Calculated properties

La2Hg6SiGe (Amm2), on the lattice of La2Zn6SiGe | PBEsol | near-Fermi-level density of states (DOS, window half-width ≈ 0.2 eV) 0.223 states/eV per atom
orthorhombic NiPt3Te4 (Fmmm, No. 69), +3% biaxial strain in the (001) plane | PBEsol | cell volume per atom 26.2 A^3/atom
monoclinic C10H8BrN3O2 (P21/m, No. 11), +1% biaxial strain in the (001) plane | GW (G0W0 from r2SCAN) | calculated E_g 4.96 eV
tetragonal CaLiGa3 (I-4m2, No. 119), -3% uniaxial strain along [100] | HSE06 | calculated E_g 0.00 eV
orthorhombic Ca2PtCuAl4 (Amm2, No. 38) | r²SCAN | minimum optical phonon frequency ω_min at the Γ point (imaginary modes negative) 106.4 cm⁻¹
monoclinic SiGe5O12 (Cm, No. 8), at 3 GPa | PET-MAD-S 1.6 (machine-learned potential) | cell volume per atom 13.3 A^3/atom
tetragonal magnesium metagermanate (MgGeO3) (P4mm, No. 99) | LDA | electron effective mass m* 0.25 mₑ
VTe3 (Cmcm), at 0.5 GPa | SG4 | calculated E_g 0.00 eV
tetragonal Ca3Ag2Ga (P4/mmm, No. 123), -2% biaxial strain in the (100) plane | r²SCAN | near-Fermi-level density of states (DOS, window half-width ≈ 0.2 eV) 0.580 states/eV per atom | average in-plane stress (tensile positive) -1.571 GPa
Sc7Pd2Te2 (Imm2) | PET-OMat-S (machine-learned potential) | cell volume per atom 22.7 A^3/atom
Ta4Ru2NiAl9 (P4mm) | PBEsol | cell volume per atom 15.0 A^3/atom
orthorhombic LaPtGaSi (Cmcm, No. 63) | PBEsol | cell volume per atom 20.1 A^3/atom